{"formula": "TlAsSe2", "sg": "P21/c", "xc": "HSE06, corrected for spin-orbit coupling", "remark": "it relaxed far from the starting structure", "formation energy [eV per atom]": -0.23}
{"formula": "Mo3Zn2O8", "sg": "P6_3mc, No. 186", "xc": "r²SCAN", "formation energy [eV per atom]": -2.00}
{"formula": "cubic silicon hexaboride", "xc": "HSE06", "formation energy [eV per atom]": 0.50, "experimental value": "SiB6 (phase not stated): formation enthalpy -117 kJ/mol"}
{"formula": "α-divanadium pentoxide", "sg": "Pmmn, No. 59", "xc": "vdW-DF3-opt2", "formation energy [eV per atom]": -2.43, "experimental value": "formation enthalpy -1559 kJ/mol (298 K)"}
{"formula": "CdDyCsSe3", "sg": "Cmcm, No. 63", "xc": "optB86b-vdW", "formation energy [eV per atom]": -1.40}
{"formula": "La5Si3", "sg": "I4/mcm, No. 140", "xc": "optB86b-vdW", "formation energy [eV per atom]": -0.63}
{"formula": "trithorium tetranitride (Th3N4)", "sg": "R-3m, No. 166", "xc": "r²SCAN", "formation energy [eV per atom]": -1.84, "experimental value": "formation enthalpy -1315 kJ/mol (298 K)"}
{"formula": "antifluorite dilithium selenide", "sg": "Fm-3m, No. 225", "xc": "AM05", "formation energy [eV per atom]": -1.23, "experimental value": "formation enthalpy -434.1 kJ/mol, or -1.5 eV/atom (298 K, average of two measurements, calorimetry)"}
{"formula": "monazite-type lanthanum orthovanadate", "xc": "revPBE", "formation energy [eV per atom]": -2.89}
{"formula": "zinc disulfide (ZnS2)", "sg": "Pa-3, No. 205", "xc": "r²SCAN0", "formation energy [eV per atom]": -0.59}
{"formula": "TeCl4", "sg": "C2/c", "xc": "r²SCAN+rVV10", "formation energy [eV per atom]": -0.80, "experimental value": "formation enthalpy -326.4 kJ/mol (298 K)"}
{"formula": "anglesite (plumbous sulfate)", "xc": "PBE+D3", "remark": "D3 may have made this false", "formation energy [eV per atom]": -1.51, "experimental value": "formation enthalpy -920 kJ/mol (anglesite, 298 K)"}
{"formula": "monoclinic hafnium(IV) oxide", "xc": "PET-MAD (a learned potential that was trained on r²SCAN), at its own relaxed structure and not DFT's", "formation energy [eV per atom]": -3.81, "experimental value": "formation enthalpy -1113 kJ/mol (monoclinic, 298 K)"}
{"formula": "eta-Ni2Ti4O", "xc": "vdW-DF-cx", "formation energy [eV per atom]": -1.14}
{"formula": "antifluorite dimagnesium plumbide", "xc": "revPBE", "formation energy [eV per atom]": -0.05, "experimental value": "formation enthalpy -12.6 kcal/mol"}
{"formula": "Cs3Sb2Br9", "sg": "P-3m1", "xc": "LDA", "formation energy [eV per atom]": -1.19}